Within DFT (PBEsol), the band of the umbrella of CH3 bonded to C (2 modes per cell) at the reacting site after the step O-SiMe3* + AlMe2(OiPr) → O-AlMe(OiPr)* + SiMe4 (earlier: SiMe3(NMe2) binds at O-H and loses NMe2 as HNMe2) on (101)-oriented alpha-cristobalite SiO₂ with 4.9 Q3 Si-OH surface sites per nm² (cell covering 1.6 square nanometres) (remark: such values missed their lab check in r2SCAN+rVV10; the product may have lower forms) is found to have a harmonic wavenumber (intensity-weighted mean) of 1334 cm-1.